Simulation summary

WC predicts that ordered W₀.₅Mo₀.₅N [Pmm2, #25] (uniaxially strained by -0.75% along [100]) has a density of states N(E) averaged over approximately E_F ± 0.2 eV of 0.519 states/eV per atom and an average Fermi velocity of 5.405 10⁵ m/s.
MACE-MPA-0 (machine-learned potential) predicts that BaBe₃O₄ [P6̄2c, #190] has an enthalpy of formation of -2.83 eV/atom.